Calculated properties

Crystal  Symmetry  System  Functional  Result
Zr6MnSnPb  P-6  -  DFT (r2SCAN)  heat of formation -0.29 eV/atom
tetragonal La₂Ag₄InGa₃  P4̄m2  -  DFT (r2SCAN)  mean density of states in a window of roughly ±0.4 eV centred on E_F 0.569 states/eV per atom
tetragonal nickel monoaluminide  I4₁/amd  -  hybrid DFT (HSE06)  mean density of states in a window of roughly ±0.4 eV centred on E_F 0.173 states/eV per atom
tetragonal Ba₄ZnAl  P4/mmm  neutral Al self-interstitial, 24 atoms per supercell  DFT (PBEsol)  mean density of states in a window of roughly ±0.4 eV centred on E_F 0.940 states/eV per atom